DFT results

r2SCANh predicts that tetragonal lanthanum silver telluride (LaAgTe2) (P-421m) (on the lattice of TbAgTe2) has a calculated bandgap of 1.52 eV.